Sc2Se3, sheet, two layers, parallel, Se over a deeper Se by rev-vdW-DF2 => EA 5.13 eV
germanium monophosphide, two-dimensional crystal by HLE17 => EA 5.41 eV
VSe₂H, two-dimensional crystal, two layers, turned 180°, Se over Se by r²SCAN+D3(BJ) => EA 4.42 eV
ZnSnS₂, two-dimensional crystal by rVV10 (remark: doubtful) => EA 3.30 eV
In₂Ca₂S₅, two-dimensional crystal, two layers, turned 180°, S over S by HSE06+D3 => EA 4.39 eV
PbAt₂, two-dimensional crystal, two layers, turned 180°, At over At by HSE12 => EA 3.66 eV
Ag2BrI, sheet, two layers, turned 180°, I over Ag by rev-vdW-DF2 (remark: doubtful) => EA 5.07 eV
LuOBr, sheet by rVV10 => EA 3.50 eV